Simulation summary

Formula; Symmetry; Method; Density of states within about 0.2 eV of the Fermi energy [states/eV per atom]
PtAl5; P-3m1, No. 164; DFT-LDA; 0.390
LaPtGe2Si; I4mm, No. 107; AM05; 0.270